Task: estimate the r²SCAN+rVV10 result for a trigonal Sb2Te(0001)/orthorhombic Si2N2O(100) stack.
Answer: shortest interatomic distance across the interface 2.08 Å

Task: estimate the r²SCAN+rVV10 result for a cubic Fe(111)/orthorhombic SrZnO2(001) stack.
Answer: shortest interatomic distance across the interface 1.86 Å and potential step due to the interface dipole -0.190 eV

Task: estimate the r²SCAN+rVV10 result for a tetragonal CdAs2(110)/trigonal SiO2(10-10) stack.
Answer: shortest interatomic distance across the interface 1.80 Å

Q: What does r²SCAN+rVV10 give for a hexagonal Be(0001)/cubic MgO(100) stack?
A: The shortest interatomic distance across the interface is 1.57 Å and the potential step due to the interface dipole is 1.48 eV.